We ran HSE06 on r2SCAN geometries on a Ga atom (bonded to 4 O at 1.81 to 1.91 Å) in amorphous InGaZnO4 (defect-free, quenched sample 3) (remark: such values missed their lab check; a learned potential made the glass) and found that its ⁷¹Ga quadrupolar coupling constant C_Q is 21.9 MHz.